| crystal | system | functional | remark | result |
|---|---|---|---|---|
| am-In₂O₃ | In atom (bonded to 6 O; 3.12 Å from the defect) at an O vacancy holding one H (charge +1; as H on metal; the missing O was bonded to 3 In; nearest metals In at 2.1 Å, In at 2.2 Å, In at 2.3 Å, In at 3.1 Å and In at 3.2 Å) | HSE06 on r2SCAN geometries | such values missed their lab check, which had only other elements; a learned potential made the glass | ¹¹⁵In quadrupolar coupling constant C_Q -129 MHz |
| Hf(NH₂)F₃* → Hf(HF)(NH)F₂* on Hf/N-terminated HfN(100) | - | harmonic transition-state theory on RPBE//rev-vdW-DF2 | probably too high; no saddle, and the path may rise further | log10 of the forward rate constant in s⁻¹ at 200 °C -15.6; log10 of the forward rate constant in s⁻¹ at 300 °C -10.2; log10 of the forward rate constant in s⁻¹ at 400 °C -6.5; log10 of the reverse rate coefficient in s⁻¹ at 300 °C 10.7 |
| underdense amorphous InGaZnO₄ of density 5.24 g/cm³ | O atom (neighbours Ga at 1.83 Å (which has 4 O), Zn at 1.99 Å (4 O), In at 2.04 Å (5 O)), defect-free, quenched sample 7, rearranged to a lower form, 1 eV broadening, energy scale calibrated to ZnO's measured peak | LAK with a full core hole on r2SCAN geometries | not checked against measurements; a learned potential made the glass | σ_peak (O K-edge absorption, 1st of 3 peaks) 0.93 Mb; X-ray absorption cross-section σ at the 2nd of 3 O K-edge peaks 0.74 Mb; σ_abs at the 3rd of 3 O K-edge peaks 0.62 Mb |
| amorphous In-Ga-Zn-O (In:Ga:Zn = 1:4:1) | Ga atom (bonded to 4 O; 3.72 Å from the defect) at an O vacancy holding one H (charge +1; as H on metal; the missing O was bonded to 1 In, 1 Ga and 1 Zn; nearest metals Ga at 1.9 Å, In at 2.2 Å, Zn at 2.2 Å, Ga at 3.4 Å and Ga at 3.6 Å) | DFT-r2SCAN | not checked against measurements; a learned potential made the glass; without the cell's charged background, about 0.2 eV higher per unit of positive charge; with the core hole its sign may differ | initial-state ΔBE(Ga 1s) vs. the Ga mean in the defect-free film 0.14 eV; initial-state contribution to the Ga 1s binding energy shift, referenced to the same atom with no defect present 0.17 eV |